First-principles data

When a C vacancy with added 2 H near the interface of nitrided SiO2 on the polar faces of 4H-SiC (3.8 Å into the 4H-SiC from interface 1, the Si face, (0001), of 4H-SiC against nitrided SiO2) is calculated with HISS (remark: one site in one model; not checked against measurements), the binding energy (positive if bound) relative to 2 free H atoms (Fermi level at mid-gap of 4H-SiC) is 4.92 eV and the binding energy (positive if bound) relative to 2 free H atoms (Fermi level at the CBM of 4H-SiC) is 4.03 eV.
We ran HSE06+D3(BJ) on an O-vacancy–2H complex near the interface of an amorphous HfO2 overlayer on monolayer MoS2 (1.1 Å from interface 1 on the amorphous HfO2 side) (remark: one site in one model; the defect moves or rebonds away from this site; a lower structure may be missing; the passivant doesn't stay bonded at the defect; not checked against measurements) and found that its binding energy (positive if bound) relative to 2 free H atoms (Fermi level at the VBM of monolayer MoS2) is 8.68 eV, its binding energy (positive if bound) relative to 2 free H atoms (Fermi level at mid-gap of monolayer MoS2) is 6.56 eV and its binding energy (positive if bound) relative to 2 free H atoms (Fermi level at the CBM of monolayer MoS2) is 4.44 eV.